First-principles data

| Formula | Space group | Functional | Surface energy γ [J/m2] |
|---|---|---|---|
| (1-10) Zn15Hf16OsO48 surface | P1 | r2SCAN meta-GGA | 1.56 |